| crystal | symmetry | system | theory | calculated direct band gap [eV] |
|---|---|---|---|---|
| WTeMoO₉ | P3m1 | - | PBEsol | 1.573 |
| calcite-type VBO₃ | R3̄c | collinear AFM, moments changing sign from one (0001) plane to the next | PBE | 0.450 |